## CuGa3O6 [Pna21]
r2SCAN results
theoretical smallest valence-to-conduction band separation at the same k-point: 0.95 eV

## NaMn2ScO4 [R-3m]
r2SCAN+U, by a search for non-collinear orders results
net moment μ_net with unconstrained spin directions: 0.00 μB per formula unit

## TaMn7Ni8Sb8 [F-43m]
r2SCAN results
theoretical Eg: 0.0 eV

## rhombohedral FeO₈ScZn₅ [R3m]
r2SCAN+U results
min(E_non-FM) − EFM: -235 meV per magnetic atom

## Cd2TeSe [P-4m2]
G0W0 with spin-orbit coupling results
theoretical Eg: 1.3 eV

## orthorhombic BaMgP₂Zn (101) surface [Pnma]
r2SCAN results
remark: may be polar
surface energy γ: 0.8 J m-2

## tetragonal nickel manganite [P4₁22]
r2SCAN+U results
highest magnetic moment on any atom: 3.94 Bohr magnetons
μ_0M_s: 0.94 T
min(E_non-FM) − EFM: -40 meV per magnetic atom
observed: NiMn2O4 (phase not stated): saturation moment per atom 0.05 μB (4.2 K, cation distribution parameter y = 0.74)

## monoclinic ordered Sn₀.₂₅Ge₀.₂₅Si₀.₅ [P2₁/m]
r2SCAN results
density ρ: 4.14 g/cc
formation energy with respect to competing phases: 31 meV per atom
cohesion energy: 4.09 eV atom⁻¹